Formula	Space group	Case	Method	Remark	Work function φ [eV]
InSn2	I4/mmm	(001) surface, 22.1 Å film	LDA+SOC	-	4.30
BaAgZn2	R-3m	(11-20) surface plane, slab thickness = 4.5 Å	HSE06	-	2.85
NbMo3S4Se4	Cm	atomically thin sheet, 1L	HSE06+D3(BJ)	-	5.83
In8Sn3	C2/m	(100) surface, 15.3 Å film	vdW-DF	doubtful: the cells may differ in a second way, such as a distortion that only some of them made, so their differences needn't come from the stated change	3.69
Np	P4/nmm	(100) surface, 11.4 Å film	r2SCAN+SOC	-	3.63
MoNi3	P6_3/mmc	(10-10) surface plane, slab thickness = 8.7 Å	HSE06	-	4.67
ScInAlN3	C2/c	(010) surface plane, slab thickness = 4.7 Å	HSE06	doubtful	4.86
NbSn3S8	C2/m	atomically thin sheet, N = 2 layers	r2SCAN+D3(BJ)	doubtful: the cells may differ in a second way, such as a distortion that only some of them made, so their differences needn't come from the stated change	5.79
Ca4PdIn	C2/c	(001) surface plane, slab thickness = 5.6 Å	r2SCAN+SOC	-	2.78
Ru2Co5	-	thin film exposing the (0001) face, ~14 Å thick ({111} of the parent cubic lattice), outermost Ru replaced by Fe	HISS	-	4.66
TaWMo2C4	P3m1	(11-20) surface, 4.4 Å film	r2SCAN+SOC	-	4.28
RhAu2Zn3	P4/mmm	(110) surface plane, slab thickness = 8.6 Å	GAM	-	4.54
Ti2Ag	I4/mmm	(100) surface plane, slab thickness = 5.8 Å	LDA	-	3.79
SrAu2AgAl2	-	thin film exposing the (11-20) face, approximately 9 Å thick, with Li on the outermost Ag sites	HSE06	-	3.81
ordered Ta2W0.5Mo0.5	-	thin film exposing the (110) face, approximately 9 Å thick	r²SCAN	-	4.80
Hf6CN5	Cmmm	(010) surface plane, slab thickness = 20.4 Å	r²SCAN	-	2.08